Computed values

1. Ca<sub>2</sub>Ge<sub>3</sub>O<sub>8</sub> in C2/m: r2SCAN density 4.68 g/cm³, energy above competing phases 18 meV/atom, cohesive energy 5.33 eV/atom
2. CrB-type YCo in Cmcm: r2SCAN net magnetic moment 0.00 μB/atom; vs measured: YCo (amorphous): saturation moment per atom = 0.3 μB (film, 4.2 K)
3. Sc<sub>2</sub>RuGa in Fm-3m: r2SCAN volume 17.4 Å³/atom
4. Rh2NiAl in Fm-3m: r2SCAN net magnetic moment 0.52 μB/atom
5. Ti3N2 in Immm: r2SCAN bulk modulus 215 GPa
6. Rb<sub>17</sub>BaMg<sub>9</sub>OF<sub>35</sub> in I4mm: r2SCAN+rVV10 net magnetic moment 0.00 μB/atom
7. Tl<sub>3</sub>Ru<sub>4</sub>O<sub>14</sub> in C2: r2SCAN bulk modulus 145 GPa
8. cubic rubidium magnesium chloride: HSE06 calculated least direct gap 6.22 eV, calculated band gap with spin-orbit coupling 5.81 eV
9. GaSb3O6(PO4)2 in R-3m: r2SCAN+rVV10 shear modulus 65 GPa, Young's modulus 170 GPa
10. TaW<sub>5</sub>Si<sub>2</sub> in Pmma, (001) slab: r2SCAN work function 4.44 eV
11. Li<sub>2</sub>MnHfO<sub>4</sub> in P4<sub>1</sub>: r2SCAN+U bulk modulus 85 GPa
12. Mg<sub>3</sub>HfO<sub>2</sub>(BO<sub>3</sub>)<sub>2</sub> in P2<sub>1</sub>/c: HSE06 calculated least direct gap 6.52 eV
13. Ga<sub>3</sub>Si<sub>6</sub>N<sub>11</sub> in P-62m, interstitial He atom: r2SCAN binding energy of one added He atom 0.00 eV, volume that one added He atom takes up 0.0 Å³, change of the cell's net moment with one He atom added 0.00 μB
14. BaNb<sub>3</sub>Te<sub>3</sub> in P2<sub>1</sub>/m: r2SCAN+rVV10 density 6.85 g/cm³, energy above competing phases -13 meV/atom, cohesive energy 5.17 eV/atom, states at Fermi level 0.36 per eV per atom
15. TbCrSi in P-62m, (21-30) slab: r2SCAN surface energy 1.56 J/m2
16. NaCu<sub>6</sub>Rh<sub>9</sub>O<sub>18</sub> in C2/m: r2SCAN bulk modulus 89 GPa